First-principles data

hydroxylated monoclinic ZrO2(-111) surface (4.5 bridging OH/nm²), surface Zr atom (bonded to 6 O, and to S of the adsorbate; 1.6 Å below the adsorbate-free surface's top heavy atom) beside intact adsorbed PhSH, coverage 0.75 per nm² | PBEsol ΔSCF on r²SCAN+rVV10 geometries (remark: its lab check passed, but had no case like this; its calibration, in a metal, may not carry over; at best metastable, as a reacted form is lower; less sure for a transition metal in a compound) | Zr 3d5/2 binding energy (referenced to the vacuum level of the adsorbate-free surface, calibrated to one measured line): 185.50 eV